The (C_O + Mg_Hf) complex in monoclinic HfO2 was studied in DFT (r2SCAN), where its metastable (+2/+3) thermodynamic transition level above the valence band edge equals 0.62 eV, its metastable (−1/0) thermodynamic transition level above the valence band edge equals 2.95 eV, its metastable (−2/−1) thermodynamic transition level above the valence band edge equals 2.96 eV, its metastable (−3/−2) thermodynamic transition level above the valence band edge equals 2.98 eV and its metastable (−4/−3) thermodynamic transition level above the valence band edge equals 3.15 eV.